Calculated properties

compound  space group  case  method  remark  result
W  Pm-3n  Nb on W's site, the lowest of the inequivalent sites  PBEsol on r2SCAN geometries  not checked against measurements  solution energy (against bulk Nb) -0.10 eV
amorphous indium zinc oxide with an atomic In:Zn ratio of 1:1  -  In atom (bonded to 6 O; 3.78 Å from the defect) at an O vacancy (charge 0; the missing O was bonded to 1 In and 2 Zn; nearest metals In at 1.2 Å, Zn at 1.8 Å, Zn at 1.8 Å, In at 3.4 Å and Zn at 3.5 Å)  r2SCAN  not checked against measurements; a learned potential made the glass; with the core hole its sign may differ  initial-state In 1s binding-energy shift (relative to its element's mean in the defect-free film) -0.07 eV; initial-state In 1s binding-energy shift (relative to the same atom without the defect) -0.28 eV
C-type yttrium(III) oxide  -  Sn_Y, charge 0, spin 1/2, on the Y site with 6 O at a mean 2.28 Å, about S6 symmetry, nucleus: O with 3 Y at 2.26 to 2.33 Å and 1 Sn at 2.27 Å, 2.27 Å from the atom with the most spin, mean of 6 alike  HSE06  this charge is never the stable one  isotropic ¹⁷O hyperfine coupling a -74.1 MHz; axial ¹⁷O hyperfine coupling b (A∥ = a + 2b) -11.3 MHz; quadrupole coupling eQVzz/h of ¹⁷O -3.09 MHz; field-gradient asymmetry η 0.14; net spin on the atom (in its Voronoi cell) 0.085 electrons; net s spin on the atom (in its PAW sphere) 0.009 electrons
Si2N2O  Cmc21  Cr on Si's site, charge -1, spin 3/2, about C1 symmetry, nucleus: N with 2 Si at 1.67 to 1.68 Å and 1 Cr at 1.91 Å, 1.91 Å from the atom with the most spin  r2SCAN on HSE06 geometries  -  quadrupole coupling eQVzz/h of ¹⁴N -1.70 MHz; net spin on the atom (in its Voronoi cell) 0.035 electrons